DFT results

Task: estimate the r²SCAN result for Ho4OsAg3 (Im-3m) (remark: 4f moments left out).
Answer: net magnetic moment μ 0.00 μB/atom

Task: estimate the GGA-PBEsol result for MnPt3O6 (Cmmm).
Answer: formation enthalpy -0.75 eV atom⁻¹

Task: estimate the r²SCAN result for BaYbMg4P4 (P-3m1).
Answer: net magnetic moment μ 0.00 μB/atom

Task: estimate the r2SCAN+rVV10 result for K3BeH5 (P63mc).
Answer: volume 15.8 A^3/atom